clean Ir(111) surface, I atom (bonded to Ti, and to 3 Ir of the surface) of intact adsorbed TiI4, coverage 0.98 per nm² by PBEsol ΔSCF on r2SCAN+rVV10 geometries (remark: not checked against measurements; partly dissociated, with a bond stretched by over 18%; at best metastable, as a reacted form is lower) => core-level I 3d5/2 binding-energy shift (relative to I bonded to Ti in gaseous titanium tetraiodide, after adding the adsorbate-free surface's work function) -0.64 eV